Simulation summary

HSE06 gives Sr5Ga6O14 (space group P21/c) a calculated minimum direct energy gap of 4.76 eV, a density of 4.90 g/cm^3 and a formation energy with respect to competing phases of 10 meV/atom.

the study of a defect (r2SCAN, against HSE06's band edges, with one trapped carrier's self-interaction removed) gives Cu on Hg's site in HgCd2O3 (space group R-3m) a formation energy of the defect with the Fermi level at mid-gap, under growth conditions that favour it of 0.82 eV and a defect formation energy E_f (most stable site, E_F at mid-gap, growth conditions favoring the defect) of 0.82 eV.